Calculated properties

At the r2SCAN+rVV10 level, CdZn₂SnTe₄ (R3m) shows a density ρ of 5.87 g/cc, an energy relative to the most stable decomposition products of 25 meV atom⁻¹ and a cohesive energy per atom of 2.71 eV atom⁻¹.
According to r2SCAN+U, Ba4FeO5 (P-4m2) has a density ρ of 5.94 g/cc and an energy relative to the most stable decomposition products of 29 meV atom⁻¹.